1. α-cristobalite SiO2(101) with 4.9 Si-CH3 per nm², etch step (*O)3Si(CH3) + HF(g) + NH3(g) → (*O)3SiF + CH4(g) + NH3(g) (HF replacing CH3, with NH3 as the proton's relay), 1.63 nm² cell: HSE06-D3(BJ)//r²SCAN+rVV10 (remark: not checked against measurements) total binding energy of the two coadsorbed reactants relative to the free molecules and surface (negative if bound) -0.94 eV, reaction energy from separated reactants to separated products -1.50 eV, ΔE_rxn from isolated reactants to adsorbed products (before desorption) -1.90 eV, desorption energy E_des of both gas-phase products 0.41 eV
2. beta-Si3N4 (0001) surface bearing 6.0 NH2 and 6.0 NH per nm², etch step (*N)2TiF2 + HF(g) + H2O(g) → (*N)TiF3 + *NH + H2O(g) (HF breaking the Ti-N back bond, with H2O as the proton's relay; once the site has reacted with 1 HF; Ti in place of the reacting Si atom; the site also has a dative bond to *NH2), cell area 1.50 nm²: ωB97M-V//r²SCAN+rVV10 (remark: not checked against measurements; a proton is already shared or passed in the adsorbed state) total binding energy of the two co-adsorbed molecules before reaction (negative if bound) -1.28 eV
3. (110) surface of silicon with every outermost atom terminated by a single hydrogen atom, etch step (*Si)(*SiH)2SiF + HF(g) + NH3(g) → (*SiH)2SiF2 + *SiH + NH3(g) (HF breaking the Si-Si back bond, with NH3 as the proton's relay), in-plane cell area of 1.25 nm²: RPBE//r²SCAN+rVV10 (remark: not checked against measurements) total binding energy of the two coadsorbed reactants relative to the free molecules and surface (negative if bound) -0.52 eV, reaction energy from separated reactants to separated products -0.65 eV, ΔE_rxn from isolated reactants to adsorbed products (before desorption) -0.63 eV, desorption energy E_des of the volatile product -0.02 eV
4. fluorinated (110) facet of rutile-phase TiO2 bearing 5.2 terminally bonded and 5.2 bridge-bonded fluorine atoms per nm², etch step *TiF2 + *O + HF(g) + H2O(g) → *TiF2-F + *O-H + H2O(g) (HF splitting its H-F bond over TiF2 and O, with H2O as the proton's relay), site with one Ti initially coordinated to four O (1.86, 1.90, 1.90, 2.02 Å) and two F (1.97, 1.97 Å), 1.15 nm² surface cell: ωB97M-V//r²SCAN+rVV10 (remark: not checked against measurements; sensitive to the slab's thickness; the surface is metastable, as it has a lower form) total binding energy of the two co-adsorbed molecules before reaction (negative if bound) -0.80 eV, reaction energy from the separated reactants to the separated products 0.55 eV
5. amorphous InGaZnO4 (6.9 OH/nm²), etch step *Zn + *OH + HF(g) + NH3(g) → *Zn-F + H2O(g) + NH3(g) (HF turning OH into H2O, with NH3 as the proton's relay, with its F going to Zn), cell area 1.16 nm²: rev-vdW-DF2//r²SCAN+rVV10 (remark: not checked against measurements; one patch of a glass that a learned potential made; the surface is metastable, as it has a lower form) total binding energy of the two co-adsorbed molecules before reaction (negative if bound) -1.36 eV, reaction energy from the separated reactants to the separated products 0.28 eV, ΔE_rxn (separated reactants → separated products, most favourable site found) -0.27 eV
6. GaN(10-10) surface with one terminal Ga-F bond per top-layer Ga and one terminal N-H bond per top-layer N, etch step *GaF + *N + HF(g) + HF(g) → *GaF-F + *N-H + HF(g) (HF splitting its H-F bond over GaF and N, with a second HF as the proton's relay), in-plane cell area of 0.99 nm²: HSE06-D3(BJ)//r²SCAN+rVV10 (remark: not checked against measurements) total binding energy of the two coadsorbed reactants relative to the free molecules and surface (negative if bound) -0.96 eV, reaction energy from separated reactants to separated products 0.41 eV, ΔE_rxn from isolated reactants to adsorbed products (before desorption) 0.20 eV, desorption energy E_des of the volatile product 0.22 eV
7. AlN(10-10), with one OH on each top Al and one H on each top N, etch step *Al + *OH + HF(g) + HF(g) → *Al-F + HF(g) + H2O(g) (HF turning OH into H2O, with a second HF as the proton's relay), 0.93 nm² cell: RPBE//r²SCAN+rVV10 (remark: not checked against measurements; the surface is metastable, as it has a lower form) total binding energy of the two coadsorbed reactants relative to the free molecules and surface (negative if bound) -0.74 eV, reaction energy from separated reactants to separated products -0.51 eV, reaction energy ΔE at the most favourable site found (isolated reactants to isolated products) -0.51 eV, ΔE_rxn from isolated reactants to adsorbed products (before desorption) -0.46 eV, desorption energy E_des of both gas-phase products -0.05 eV
8. (100) surface of Si0.5Ge0.5 whose dimers each carry OH on silicon and H on germanium, on alternate sides of the row, etch step (*GeH)(*Si)2Si(OH) + HF(g) + H2O(g) → (*GeH)(*Si)SiF(OH) + *SiH + H2O(g) (HF breaking the Si-Si back bond, with H2O as the proton's relay), Si site with initial bond lengths Si–O 1.66 Å, Si–Si 2.35 and 2.36 Å, Si–Ge 2.47 Å, cleavage of the 2.35 Å bond, 1.22 nm² surface cell: HSE06-D3(BJ)//r²SCAN+rVV10 with a ωB97M-V cluster correction (remark: not checked against measurements; one random arrangement of the alloy) total binding energy of the two coadsorbed reactants relative to the free molecules and surface (negative if bound) -1.20 eV
9. (100) face of germanium in the 2×1 reconstruction, with each dimer passivated by one OH and one H and OH confined to one side of the row, etch step (*Ge)2(*GeH)Ge(OH) + H2O(g) + H2O(g) → (*Ge)(*GeH)Ge(OH)2 + *GeH + H2O(g) (H2O breaking the Ge-Ge back bond, with a second H2O as the proton's relay), Ge centre, initial d(Ge–O) = 1.80 Å, d(Ge–Ge) = 2.44, 2.45, 2.52 Å, breaking the bond initially 2.45 Å long, 1.28 nm² cell: RPBE//r²SCAN+rVV10 (remark: not checked against measurements) total binding energy of the two coadsorbed reactants relative to the free molecules and surface (negative if bound) -0.53 eV, reaction energy from separated reactants to separated products 0.70 eV, ΔE_rxn from isolated reactants to adsorbed products (before desorption) 0.71 eV, desorption energy E_des of the volatile product -0.01 eV
10. amorphous HfO2 (6.7 OH/nm²), etch step *Hf + *OH + HF(g) + NH3(g) → *Hf-F + H2O(g) + NH3(g) (HF turning OH into H2O, with NH3 as the proton's relay), cell area 1.19 nm²: r²SCAN+rVV10 (remark: not checked against measurements; one patch of a glass that a learned potential made) total binding energy of the two co-adsorbed molecules before reaction (negative if bound) -1.54 eV, reaction energy from the separated reactants to the separated products 0.38 eV, ΔE_rxn (separated reactants → separated products, most favourable site found) -0.75 eV
11. GaAs(100) 2×2 reconstruction with one H per surface As dimer, etch step *Ga + *AsH + HCl(g) + H2O(g) → *Ga-Cl + *AsH-H + H2O(g) (HCl splitting its H-Cl bond over Ga and AsH, with H2O as the proton's relay), cell area 1.28 nm²: ωB97M-V//r²SCAN+rVV10 (remark: not checked against measurements) total binding energy of the two co-adsorbed molecules before reaction (negative if bound) -0.69 eV, reaction energy from the separated reactants to the separated products -0.72 eV, energy of reaction from the isolated reactants to the adsorbed products, without desorption -1.10 eV, desorption energy of the volatile product 0.38 eV